H replacing O in amorphous Al2O3 between molybdenum (110) electrodes, 8.8 Å from the electrode's outer plane at interface 1, in the amorphous Al2O3, at a site bonded to 3 Al, 8.9×10¹³ per cm² | HSE06 (remark: one site in one model; the defect moves or rebonds away from this site) | defect charge state with EF aligned to the electrode Fermi level 1 e | ΔN_Bader of the electrode due to the defect (positive for electrons gained) 0.33 | d_min of the H atom (bond to Al) 1.6 Å | atoms-in-molecules (AIM) net charge on the hydrogen atom -0.78 e
F at O's lattice site in an m-HfO2(010) stack between W(110) electrodes, 9.7 Å from the electrode's outer plane at interface 1, in the monoclinic HfO2, at a site bonded to 3 Hf, 9.4×10¹³ per cm² | r2SCAN (remark: one site in one model) | defect charge state with EF aligned to the electrode Fermi level 1 e | ΔN_Bader of the electrode due to the defect (positive for electrons gained) 0.24 | atoms-in-molecules (AIM) net charge on the fluorine atom -0.81 e | d_min of the F atom (bond to Hf) 2.16 Å
O interstitial in a TaN(001)/monoclinic HfO2(001)/TaN(001) stack, 7.5 Å from the electrode's outer plane at interface 1, in the monoclinic HfO2, 7.5×10¹³ per cm² | r2SCAN (remark: one site in one model; the defect moves or rebonds away from this site) | defect charge state with EF aligned to the electrode Fermi level 0.00 e | ΔN_Bader of the electrode due to the defect (positive for electrons gained) 0.01 | atoms-in-molecules (AIM) net charge on the oxygen atom -1.36 e | d_min of the O atom (bond to Hf) 2.05 Å
interstitial H in a stack of orthorhombic Hf0.5Zr0.5O2 between TiN(111) electrodes with 5.6 more O per nm², 8.1 Å from the electrode's outer plane at interface 1, in the orthorhombic Hf0.5Zr0.5O2, 6.3×10¹³ per cm² | HSE06 (remark: one site in one model; run without spin) | defect charge state with EF aligned to the electrode Fermi level -1 e | ΔN_Bader of the electrode due to the defect (positive for electrons gained) -0.41 | d_min of the H atom (bond to Zr) 2 Å | atoms-in-molecules (AIM) net charge on the hydrogen atom -0.54 e
O vacancy in an O-enriched stack of amorphous SiO2 between Mo(110) electrodes, 1.8 extra O per nm², 6.1 Å from the electrode's outer plane at interface 2, in the amorphous SiO2, at a site bonded to 2 Si, 8.9×10¹³ per cm² | HSE06 (remark: one site in one model) | defect charge state with EF aligned to the electrode Fermi level 0.00 e | ΔN_Bader of the electrode due to the defect (positive for electrons gained) 0.01 | closest Si-Si approach across the vacancy 2.33 Å
F_O in the TiN(001)/m-HfO2(010)/TiN(001) stack with 7.5 excess O per nm², 10.0 Å from the electrode's outer plane at interface 1, in the monoclinic HfO2, at a site bonded to 3 Hf, 9.4×10¹³ per cm² | HSE06 (remark: one site in one model) | defect charge state with EF aligned to the electrode Fermi level 1 e | ΔN_Bader of the electrode due to the defect (positive for electrons gained) 0.38 | d_min of the F atom (bond to Hf) 2.16 Å | atoms-in-molecules (AIM) net charge on the fluorine atom -0.82 e
La occupying one Hf site in a monoclinic HfO2(010) stack with Mo(110) top and bottom electrodes and extra O at an areal density of 5.6 nm⁻², 10.6 Å from the electrode's outer plane at interface 2, in the monoclinic HfO2, at a site bonded to 7 O, 9.4×10¹³ per cm² | r2SCAN (remark: one site in one model) | defect charge state with EF aligned to the electrode Fermi level -1 e | ΔN_Bader of the electrode due to the defect (positive for electrons gained) -0.39 | atoms-in-molecules (AIM) net charge on the lanthanum atom 2.14 e | d_min of the La atom (bond to O) 2.24 Å
an O vacancy in a stack of amorphous HfO2 between Pt(111) electrodes, 5.6 Å from the electrode's outer plane at interface 1, in the amorphous HfO2, at a site bonded to 3 Hf, 9.9×10¹³ per cm² | LAK (remark: one site in one model; only metastable here; run without spin) | defect charge state with EF aligned to the electrode Fermi level 2 e | ΔN_Bader of the electrode due to the defect (positive for electrons gained) 0.93
Al on Zr's site in a stack of orthorhombic Hf0.5Zr0.5O2 between W(001) electrodes with 6.0 more O per nm², 8.1 Å from the electrode's outer plane at interface 1, in the orthorhombic Hf0.5Zr0.5O2, at a site bonded to 7 O, 7.5×10¹³ per cm² | r2SCAN (remark: one site in one model) | defect charge state with EF aligned to the electrode Fermi level -1 e | ΔN_Bader of the electrode due to the defect (positive for electrons gained) -0.36 | atoms-in-molecules (AIM) net charge on the aluminum atom 2.60 e | d_min of the Al atom (bond to O) 1.91 Å
interstitial O in a stack of amorphous HfO2 sandwiched between Ti3AlC(001) electrodes, 9.1 Å from the electrode's outer plane at interface 1, in the amorphous HfO2, 7.2×10¹³ per cm² | LAK (remark: one site in one model) | defect charge state with EF aligned to the electrode Fermi level -2 e | ΔN_Bader of the electrode due to the defect (positive for electrons gained) -0.28 | atoms-in-molecules (AIM) net charge on the oxygen atom -1.30 e
V_O in Pt(111)/a-Al2O3/Pt(111), 9.0 Å from the electrode's outer plane at interface 2, in the amorphous Al2O3, at a site bonded to 3 Al, 9.9×10¹³ per cm² | HSE06 (remark: one site in one model; the charge is unsure; run without spin) | defect charge state with EF aligned to the electrode Fermi level 2 e
oxygen vacancy in TiN(001)/a-ZrO2/TiN(001) stack (+5.2 O/nm²), 9.6 Å from the electrode's outer plane at interface 2, in the amorphous ZrO2, at a site bonded to 3 Zr, 8.6×10¹³ per cm² | LAK (remark: one site in one model; only metastable here) | defect charge state with EF aligned to the electrode Fermi level 1 e | ΔN_Bader of the electrode due to the defect (positive for electrons gained) 0.32
oxygen vacancy in TaN(001)/a-Al2O3/TaN(001) stack (+4.8 O/nm²), 9.5 Å from the electrode's outer plane at interface 1, in the amorphous Al2O3, at a site bonded to 2 Al, 8.0×10¹³ per cm² | r2SCAN (remark: one site in one model) | defect charge state with EF aligned to the electrode Fermi level 0.00 e | closest Al-Al approach across the vacancy 2.69 Å
an O vacancy in a stack of amorphous ZrO2 between Pt(111) electrodes, 7.7 Å from the electrode's outer plane at interface 1, in the amorphous ZrO2, at a site bonded to 4 Zr, 9.9×10¹³ per cm² | r2SCAN (remark: one site in one model; the defect moves or rebonds away from this site; includes another atom's leaving its site) | defect charge state with EF aligned to the electrode Fermi level 2 e | ΔN_Bader of the electrode due to the defect (positive for electrons gained) 0.73 | closest Zr-Zr approach across the vacancy 3.30 Å
H interstitial in an Ru(0001)/amorphous HfO2/Ru(0001) stack, 7.5 Å from the electrode's outer plane at interface 1, in the amorphous HfO2, 10.5×10¹³ per cm² | HSE06 (remark: one site in one model; run without spin) | defect charge state with EF aligned to the electrode Fermi level 1 e | ΔN_Bader of the electrode due to the defect (positive for electrons gained) 0.39 | d_min of the H atom (bond to O) 0.980 Å | atoms-in-molecules (AIM) net charge on the hydrogen atom 0.64 e
interstitial H in a stack of amorphous Ta2O5 between TiN(001) electrodes, 5.7 Å from the electrode's outer plane at interface 1, in the amorphous Ta2O5, 8.6×10¹³ per cm² | r2SCAN (remark: one site in one model; the oxide holds a little charge at the Fermi level) | defect charge state with EF aligned to the electrode Fermi level -1 e